* O interstitial near the amorphous HfO2/amorphous SiO2 interface, 1.8 Å into the amorphous HfO2 from interface 2, bonded to 4 Hf at charge +2, bonded to 2 Hf + 1 Si at charge -2: HSE06 (remark: one site in one model; a metastable level; includes a wider rearrangement of the stack; the defect moves or rebonds away from this site; not converged with the cell's size; its depth differs with its charge; this method missed its lab check) thermodynamic transition level ε(-1/-2) relative to the valence band maximum of amorphous HfO2 1.09 eV, thermodynamic transition level (-1/-2), energy below the conduction band minimum of amorphous HfO2 4.47 eV, thermodynamic transition level ε(-1/-2) relative to the valence band maximum of amorphous SiO2 1.58 eV, thermodynamic transition level (-1/-2), energy below the conduction band minimum of amorphous SiO2 5.89 eV